{"formula": "α-Al₂O₃", "case": "zinc–vacancy complex (ZnAl–VAl), charge -2, spin 1, about C1 symmetry, nucleus: Al with 6 O at 1.80 to 2.06 Å, 1.87 Å from the atom with the most spin", "xc": "PBEsol on HSE06 geometries", "remark": "the isotropic part lacks core polarization", "a_iso(²⁷Al) [MHz]": -7.89, "²⁷Al anisotropic hyperfine constant b (A∥ = a + 2b) [MHz]": 0.37}
{"formula": "AlN", "case": "boron–carbon complex (BAl–CN), charge +2, spin 1/2, about Cs symmetry, nucleus: Al with 3 N at 1.85 to 1.89 Å and 1 C at 2.33 Å, 2.33 Å from the atom with the most spin, mean of 2 alike", "xc": "DD-PBE0 on HSE06 geometries", "remark": "the isotropic part lacks core polarization", "a_iso(²⁷Al) [MHz]": 17.0, "²⁷Al anisotropic hyperfine constant b (A∥ = a + 2b) [MHz]": 7.38}